First-principles data

r2SCAN meta-GGA gives Pb2HgSnTe3Se (Pm) (remark: doubtful: the cell and its end members may not have kept one structure) an alloy formation enthalpy from the P2/m parent compounds Pb<sub>2</sub>HgSnTe<sub>4</sub> and Pb<sub>2</sub>HgSnSe<sub>4</sub> of -15.78 meV/atom.
DFT (PBEsol) predicts that Pb2HgSnTe2Se2 (P2/m) (remark: doubtful: the cell and its end members may not have kept one structure) has an alloy formation enthalpy from the P2/m parent compounds Pb<sub>2</sub>HgSnTe<sub>4</sub> and Pb<sub>2</sub>HgSnSe<sub>4</sub> of 6.464 meV/atom.